According to r2SCAN meta-GGA, rhombohedral perovskite LaCuO$_{3}$ (under biaxial strain of +1% in the (0001) plane, other dimensions fixed) has an average nearest-neighbour interatomic distance of 2.067 Å, a shortest Cu–X distance (X in the first shell) of 1.965 Å and a maximum first-shell bond length around copper of 1.965 Å.
According to r2SCAN meta-GGA, Rb2K2Mg2SnSi (Amm2) (on the lattice of Rb2K2Cd2SnSi) has an average nearest-neighbour interatomic distance of 3.139 Å and a ⟨d$_{NN}$⟩ (Mg site, 2-fold coordination) of 2.657 Å.
At the r2SCAN meta-GGA level, 10H-ZnS (P6$_{3}$mc, hexagonal) ([11$\bar{2}$0]–[1$\bar{1}$00] shear strain: +1.5%) shows an average nearest-neighbour interatomic distance of 2.330 Å, a shortest S–X distance (X in the first shell) of 2.329 Å and a maximum first-shell bond length around sulfur of 2.339 Å.
At the HSE06 hybrid DFT level, KNbO$_{3}$ (Pm$\bar{3}$m, cubic) (uniaxial [001] strain of +1%, laterally clamped) shows an average nearest-neighbour interatomic distance of 2.159 Å, a shortest O–X distance (X in the first shell) of 1.990 Å and a maximum first-shell bond length around oxygen of 2.010 Å.
According to r2SCAN meta-GGA, K$_{2}$In (P6/mmm, hexagonal) (remark: doubtful) has an average nearest-neighbour interatomic distance of 3.518 Å.
At the r²SCAN+D3(BJ) level, TiTe$_{2}$ (P6$_{3}$mc, hexagonal) (fixed ZrTe$_{2}$ cell) shows an average nearest-neighbour interatomic distance of 2.816 Å and a ⟨d$_{NN}$⟩ (Ti site, 6-fold coordination) of 2.817 Å.
According to r2SCAN meta-GGA, Ca$_{2}$NiCd$_{3}$Ga$_{4}$ (P$\bar{4}$m2, tetragonal) (fixed Ca$_{2}$NiAu$_{3}$Ga$_{4}$ cell) has an average nearest-neighbour interatomic distance of 2.671 Å and an average first-shell bond length around the Cd site of 2.578 Å.
According to r2SCAN meta-GGA, Rb$_{2}$TlScCl$_{6}$ (P4/mmm, tetragonal) (fixed Cs$_{2}$TlScCl$_{6}$ cell) has an average nearest-neighbour interatomic distance of 2.801 Å and a ⟨d$_{NN}$⟩ (Rb site, 12-fold coordination) of 3.954 Å.
According to r2SCAN meta-GGA, TeO2 (Ima2) (+4.5% shear strain between [001] and [100]) has an average nearest-neighbour interatomic distance of 1.882 Å, a shortest O–X distance (X in the first shell) of 1.858 Å and a maximum first-shell bond length around oxygen of 2.153 Å.
According to r2SCAN meta-GGA, Mn4Hg2SeTe5 (Cm) (on the lattice of Cd4Hg2SeTe5) has an average nearest-neighbour interatomic distance of 2.767 Å and a ⟨d$_{NN}$⟩ (Mn site, 4-fold coordination) of 2.789 Å.
According to r2SCAN meta-GGA, Zr$_{5}$Cu$_{3}$ (P4/mmm, tetragonal) (under biaxial strain of +1.5% in the (001) plane, other dimensions fixed) has an average nearest-neighbour interatomic distance of 2.869 Å, a shortest Zr–X distance (X in the first shell) of 2.836 Å and a maximum first-shell bond length around zirconium of 3.475 Å.
At the r2SCAN meta-GGA level, BaCaBiBr (R-3m) (on the lattice of BaCaSbBr) shows an average nearest-neighbour interatomic distance of 3.212 Å and a ⟨d$_{NN}$⟩ (Bi site, 4-fold coordination) of 3.199 Å.
At the r2SCAN meta-GGA level, NbCu$_{7}$ (Fm$\bar{3}$m, cubic) (fixed CrCu$_{7}$ cell) shows an average nearest-neighbour interatomic distance of 2.567 Å and a ⟨d$_{NN}$⟩ (Nb site, 12-fold coordination) of 2.567 Å.
At the r2SCAN meta-GGA level, ZrVS2 (Pmma) (on the lattice of ZrTiS2) shows an average nearest-neighbour interatomic distance of 2.530 Å and a ⟨d$_{NN}$⟩ (V site, 6-fold coordination) of 2.522 Å.
According to DFT (PBEsol), LuRh2Ni (P4/mmm) (on the lattice of LuPt2Ni) has an average nearest-neighbour interatomic distance of 2.792 Å and a ⟨d$_{NN}$⟩ (Rh site, 12-fold coordination) of 2.793 Å.
At the r2SCAN meta-GGA level, In2SnSTe2 (P3m1) (on the lattice of In2GeSTe2) shows an average nearest-neighbour interatomic distance of 2.957 Å and a ⟨d$_{NN}$⟩ (Sn site, 6-fold coordination) of 3.019 Å.
At the HSE06 hybrid DFT level, Pb2Zn2S3Te (R3m) (on the lattice of Pb2Cd2S3Te) shows an average nearest-neighbour interatomic distance of 2.674 Å and a ⟨d$_{NN}$⟩ (Zn site, 4-fold coordination) of 2.512 Å.
At the r2SCAN meta-GGA level, BaCu2Se2 (Pnma) (+2.4% biaxial strain in the (001) plane, other dimensions held) shows an average nearest-neighbour interatomic distance of 2.638 Å, a shortest Cu–X distance (X in the first shell) of 2.489 Å and a maximum first-shell bond length around copper of 2.825 Å.
According to DFT (PBEsol), YMn₂Co₂ (I4/mmm) (constrained to the YTi₂Co₂ lattice) has an average nearest-neighbour interatomic distance of 2.497 Å and a ⟨d$_{NN}$⟩ (Mn site, 4-fold coordination) of 2.423 Å.
According to r²SCAN+rVV10, WOI$_{3}$ (C2/m, monoclinic) (fixed WOBr$_{3}$ cell) has an average nearest-neighbour interatomic distance of 2.343 Å and an average first-shell bond length around the I site of 2.680 Å.
At the DFT (PBEsol) level, SrV2O4 (Cmcm) (on the lattice of CaV2O4) shows an average nearest-neighbour interatomic distance of 1.987 Å and a ⟨d$_{NN}$⟩ (Sr site, 6-fold coordination) of 2.404 Å.
At the r2SCAN meta-GGA level, NaMnPO$_{5}$ (P$\bar{1}$, triclinic) ([001]–[010] shear strain: +3%) shows an average nearest-neighbour interatomic distance of 1.687 Å, a shortest P–X distance (X in the first shell) of 1.539 Å and a maximum first-shell bond length around phosphorus of 1.544 Å.
At the r2SCAN meta-GGA level, orthorhombic ZnGeN$_{2}$ (Pna2$_{1}$, orthorhombic) (uniaxial [001] strain of +2%, laterally clamped) shows an average nearest-neighbour interatomic distance of 1.910 Å, a shortest Ge–X distance (X in the first shell) of 1.864 Å and a maximum first-shell bond length around germanium of 1.885 Å.
According to r2SCAN meta-GGA, Y3P2Bi (P-3m1) (on the lattice of Y3As2Bi) has an average nearest-neighbour interatomic distance of 2.943 Å and a ⟨d$_{NN}$⟩ (P site, 6-fold coordination) of 2.912 Å.
At the r2SCAN meta-GGA level, Ni$_{4}$In$_{3}$Sn$_{2}$Sb (P3m1, trigonal) (fixed Pd$_{4}$In$_{3}$Sn$_{2}$Sb cell) shows an average nearest-neighbour interatomic distance of 2.651 Å and a ⟨d$_{NN}$⟩ (Ni site, 8-fold coordination) of 2.762 Å.
According to DFT (PBEsol), USbBi (P4/nmm, tetragonal) (under biaxial strain of +3.6% in the (001) plane, other dimensions fixed) has an average nearest-neighbour interatomic distance of 3.114 Å, a shortest Sb–X distance (X in the first shell) of 3.077 Å and a maximum first-shell bond length around antimony of 3.220 Å.
According to r2SCAN meta-GGA, NbPt (P2/m, monoclinic) ([001]–[010] shear strain: +3.38%) has an average nearest-neighbour interatomic distance of 2.775 Å, a shortest Nb–X distance (X in the first shell) of 2.767 Å and a maximum first-shell bond length around niobium of 2.995 Å.
According to r2SCAN meta-GGA, Pd4In3Sb (Cmmm) (on the lattice of Au4In3Sb) has an average nearest-neighbour interatomic distance of 2.824 Å and a ⟨d$_{NN}$⟩ (Pd site, 6-fold coordination) of 2.843 Å.
According to r2SCAN meta-GGA, PtPdV$_{6}$Si$_{4}$ (Pm, monoclinic) (uniaxial [010] strain of -3%, laterally clamped) has an average nearest-neighbour interatomic distance of 2.450 Å, a shortest Pd–X distance (X in the first shell) of 2.483 Å and a maximum first-shell bond length around palladium of 2.977 Å.
At the r2SCAN meta-GGA level, scrutinyite (PbO$_{2}$) (uniaxial [001] strain of +1.6%, laterally clamped) shows an average nearest-neighbour interatomic distance of 2.150 Å, a shortest O–X distance (X in the first shell) of 2.150 Å and a maximum first-shell bond length around oxygen of 2.238 Å.
According to r2SCAN meta-GGA, ordered Mg$_{0.25}$Zn$_{0.75}$Ni (P4/mmm, tetragonal) (fixed MgPd$_{4}$Zn$_{3}$ cell) has an average nearest-neighbour interatomic distance of 2.621 Å and a ⟨d$_{NN}$⟩ (Ni site, 12-fold coordination) of 2.746 Å.
At the r2SCAN meta-GGA level, Co$_{3}$Pt$_{2}$Ni (P3m1, trigonal) (fixed Ru$_{3}$Pt$_{2}$Ni cell) shows an average nearest-neighbour interatomic distance of 2.604 Å and a ⟨d$_{NN}$⟩ (Co site, 12-fold coordination) of 2.665 Å.